Simulation summary

| compound | space group | functional | energy of formation [eV per atom] |
|---|---|---|---|
| KNa2MgH5 | Immm | PBEsol | -0.24 |
| Au<sub>5</sub>Pd<sub>3</sub>Pt<sub>4</sub> | No. 8 | r²SCAN+SOC | -0.04 |